Computed values

hafnia (HfO2) in No. 14 (baddeleyite structure, axes a < b < c, β = 100°, in biaxial tension in (100), equal strains in the plane, free along its normal) was studied in DFT-r2SCAN, where its bond distance r_Hf–O (bond with the largest elongation, ε_biaxial = 5%) equals 2.509 Å, its bond distance r_Hf–O (bond with the largest elongation, ε_biaxial = 5.2%) equals 2.558 Å, its bond distance r_Hf–O (bond with the largest elongation, ε_biaxial = 5.5%) equals 3.885 Å and its bond distance r_Hf–O (bond with the largest elongation, ε_biaxial = 6%) equals 4.018 Å.